Calculated properties

According to optB88-vdW//rev-vdW-DF2, CH2CHO adsorbed on the Pt (111) facet (remark: the same calculation in rev-vdW-DF2 missed its lab check) has a formation energy taking CH4(g), H2O(g) and H2(g) as reference states of 2.15 eV. At the RPBE//rev-vdW-DF2 level, Al(C2H5)Cp adsorbed on Al-terminated Ni2Al3(10-11) (remark: the same calculation in rev-vdW-DF2 missed its lab check; an adsorbate's ring lies on the surface, and has nearly left its metal) shows an energy of formation from Al(s), CH4(g) and H2(g) of 7.54 eV. At the optB88-vdW//rev-vdW-DF2 level, Ir(PF3)* on Si-terminated IrSi(011) (b < a < c) at a preadsorbed P coverage of 10.2 nm⁻² (supercell area of 1.57 nm²) (remark: the same calculation in rev-vdW-DF2 missed its lab check on clean surfaces) shows an E_f (vs. Ir(s), HF(g), PH3(g), H2(g)) of -2.91 eV and a shift in adsorption energy vs. the clean surface (positive if weaker) of -0.33 eV. At the r2SCAN+rVV10//rev-vdW-DF2 level, CH2CHCH(CH2)O adsorbed on the Rh (100) facet (remark: the same calculation in rev-vdW-DF2 missed its lab check) shows a formation energy taking CH4(g), H2O(g) and H2(g) as reference states of 3.23 eV. According to RPBE//rev-vdW-DF2, CH2OH adsorbed on Ru(10-15) precovered with 1.2 chd per nm² (1.69 nm² cell, chd: 1,3-cyclohexadiene) (remark: the same calculation in rev-vdW-DF2 missed its lab check on clean surfaces) has a formation energy taking CH4(g), H2O(g) and H2(g) as reference states of 1.47 eV. According to DFT (r2SCAN), interstitial Si near the interface of Si4O5N2 on Si(001) (1.6 Å into the Si from interface 1, bonded to 5 Si at charge +2, bonded to 4 Si at charge -1, Fermi level at the VBM of Si, against Si) (remark: one site in one model; the defect moves or rebonds away from this site; not checked against measurements) has an E^f (q = +1) of 3.01 eV, an E^f (q = 0) of 3.13 eV and an E^f (q = -1) of 4.27 eV. According to HISS, a vacant Al site near the interface of Si3N4 on both polar faces of Al0.25Ga0.75N (5.8 Å into the Al0.25Ga0.75N from interface 1, the metal face, (0001), of Al0.25Ga0.75N against Si3N4, at a site bonded to 4 N, Fermi level at the VBM of Al0.25Ga0.75N, against fcc Al) (remark: one site in one model; a broken-symmetry spin state; a hybrid's energy for a metal is a doubtful reference; not checked against measurements) has an E^f (q = +1) of 8.55 eV. At the hybrid DFT (HSE06) level, interstitial O near the Al2O3–GaAs(001) interface (Ga-terminated GaAs) (1.0 Å into the amorphous Al2O3 from interface 2, the lower cation-terminated (001) face of GaAs against Al2O3, bonded to 1 Al + 2 Ga at charge +2, bonded to 1 Al + 2 Ga at charge -2, Fermi level at the VBM of GaAs, against O2 molecules) (remark: one site in one model; the defect moves or rebonds away from this site; not checked against measurements) shows an E^f (q = -2) of 0.26 eV. At the hybrid DFT (HSE06) level, an O vacancy in amorphous In-Ga-Sn oxide (In:Ga:Sn = 4:1:1) (mean over 4 sites with 3 In + 1 Ga around the O site, Fermi level at the conduction band minimum, against ½O2) (remark: a learned potential made the glass; not checked against measurements) shows a defect formation energy E^f[X^q] for q = +2 of 2.42 eV. At the DFT (r2SCAN) level, N on O's site near the interface of amorphous SiO2 on amorphous InGaZnO4 (1.3 Å into the amorphous InGaZnO4 from interface 1, at a site bonded to 1 Ga + 2 In, Fermi level at the VBM of amorphous InGaZnO4, against N2 molecules and O2 molecules) (remark: one site in one model; not converged with the cell's size; not checked against measurements) shows an E^f (q = +1) of 4.18 eV. At the DFT (r2SCAN) level, the O interstitial near the interfaces of a Hf0.5Zr0.5O2/SiO2/Si(001) gate stack (0.6 Å into the Si from interface 1, the upper (001) face of Si against SiO2, bonded to 2 Si at charge 0, bonded to 2 Si at charge -2, Fermi level at the VBM of Si, against O2 molecules) (remark: one site in one model; its rebonding leaves an atom further out short of a bond; not converged with the cell's size; its depth differs with its charge; not checked against measurements) shows an E^f (q = -1) of -3.29 eV and an E^f (q = -2) of -2.62 eV. According to rev-vdW-DF2, CHCHCHCHCCH adsorbed on the Ir (100) facet (remark: this method missed its lab check) has a formation energy w.r.t. CH4(g) + H2(g) of 3.87 eV. At the optB88-vdW//rev-vdW-DF2 level, HfH(NH2)CpCl2 adsorbed on Hf/N-terminated HfN(100) (remark: the same calculation in rev-vdW-DF2 missed its lab check) shows a formation energy w.r.t. Hf(s) + CH4(g) + HCl(g) + NH3(g) + H2(g) of -3.54 eV. According to DD-PBE0, Cl on O's site in amorphous In-Zn oxide (In:Zn = 1:5) (at an O site originally bonded to In at 2.04 Å, In at 2.08 Å, In at 2.13 Å, Fermi level at the conduction band minimum, against ½Cl2 and ½O2) (remark: a learned potential made the glass; not checked against measurements; one site in one model) has a defect formation energy E^f[X^q] for q = +1 of 1.31 eV. At the DFT (r2SCAN) level, O interstitial near the interface of SiO2 and Si0.5Ge0.5(001) strained to Si (3.7 Å into the amorphous SiO2 from interface 2, bonded to 1 O + 1 Si at charge 0, bonded to 2 Si at charge -2, Fermi level at the VBM of Si0.5Ge0.5, against O2 molecules) (remark: one site in one model; its depth differs with its charge; not checked against measurements) shows an E^f (q = -1) of 0.62 eV. According to r2SCAN+rVV10//rev-vdW-DF2, adsorbed SiH2Cl on Me-amd-precovered (3.2 nm⁻²) Co/Si-terminated CoSi(100) (1.56 nm² cell, Me-amd: N,N'-dimethylacetamidinate) (remark: the same calculation in rev-vdW-DF2 missed its lab check on clean surfaces; the layer has a lower arrangement that the search missed; the slab's lower magnetic state isn't used) has a formation energy taking SiH4(g), HCl(g) and H2(g) as reference states of -1.71 eV. At the HISS level, the O interstitial near the interfaces of a ZrO2/SiO2/Si(001) gate stack (0.2 Å into the amorphous SiO2 from interface 3, the second interface of SiO2 with ZrO2, bonded to 1 O + 2 Zr at charge 0, bonded to 2 Zr at charge -2, Fermi level at the VBM of Si, against O2 molecules) (remark: one site in one model; not checked against measurements) shows an E^f (q = 0) of 0.92 eV. According to r2SCAN+rVV10//rev-vdW-DF2, SiHI2 adsorbed on the CO-precovered Si-terminated Mo3Si(110) surface (3.0 CO/nm²) (supercell area of 1.35 nm²) (remark: the same calculation in rev-vdW-DF2 missed its lab check on clean surfaces) has a formation energy taking HI(g), SiH4(g) and H2(g) as reference states of -3.34 eV. At the r2SCAN+rVV10//rev-vdW-DF2 level, N atom adsorbed on Mo(110) at a CO precoverage of 10.7 nm⁻² (supercell area of 1.12 nm²) (remark: the same calculation in rev-vdW-DF2 missed its lab check on clean surfaces) shows a formation energy w.r.t. NH3(g) + H2(g) of 0.00 eV and a shift in adsorption energy vs. the clean surface (positive if weaker) of 0.95 eV. At the DFT (r2SCAN) level, an As vacancy near the interface of pseudomorphic In0.5Al0.5As on In0.5Ga0.5As(001) (2.2 Å into the In0.5Al0.5As from interface 1, at a site bonded to 2 Al + 2 In, Fermi level at the VBM of In0.5Ga0.5As, against grey As) (remark: one site in one model; includes a wider rearrangement of the stack; not checked against measurements) shows an E^f (q = -2) of 4.84 eV. At the HSE06 (relaxed in HSE06) level, the N2 interstitial in amorphous Ga-Zn oxide with a cation ratio of Ga:Zn = 1:5 (for EF at the CB minimum and a reservoir of N2 gas, at the edge of a void where it settles at charge 0 as undissociated N2, one N having zero metal coordination and its partner attached to Zn at 2.44 Å) (remark: a learned potential made the glass; not checked against measurements; without dispersion; one site in one model) shows a defect formation energy E^f[X^q] for q = 0 of 1.49 eV. At the r2SCAN+rVV10 level, an O vacancy near the interface between amorphous Al2O3 and monolayer WSe2, Al2O3 on top (depth 2.1 Å in a-Al2O3 from interface 2, 3-fold Al-coordinated site, EF = EV(1L-WSe2), O2 molecule as reference) (remark: one site in one model; not checked against measurements) shows an E^f (q = +1) of 7.74 eV and an E^f (q = 0) of 7.18 eV. According to HISS, interstitial F near the interface of amorphous Al2O3 on amorphous InGaZnO4 (6.3 Å into the amorphous InGaZnO4 from interface 2, bonded to 2 In at charge +1, bonded to 2 In + 1 Zn at charge -1, Fermi level at the VBM of amorphous InGaZnO4, against F2 molecules) (remark: one site in one model; not checked against measurements) has an E^f (q = +1) of -3.61 eV and an E^f (q = 0) of -1.03 eV. According to r2SCAN+rVV10//rev-vdW-DF2, adsorbed cyclic CH(SiCl)CHCHCHCH on the Ti5Si3(0001) surface exposing both Si and Ti (remark: the same calculation in rev-vdW-DF2 missed its lab check; run without spin, with rev-vdW-DF2's change with spin added; the program warned about an electronic state; some starts fell apart, so it may be short-lived) has a formation energy (gas-phase reference states: HCl, SiH4, CH4, H2) of 3.57 eV.